Calculated properties

## Hf0.5Zr0.5O2:Ge,Ce (6.25 and 6.25 cat%, respectively) in the monoclinic P21/c phase, no applied stress, one SQS realization with cell contents Hf14Zr14Ge2Ce2O64
r²SCAN+rVV10 results
effective coordination of Ge atoms: 5.1
d_mean(Ge), bond length: 1.904 Å
effective coordination of Hf atoms: 6.5
d_mean(Hf), bond length: 2.124 Å
effective coordination of Zr atoms: 6.4
d_mean(Zr), bond length: 2.126 Å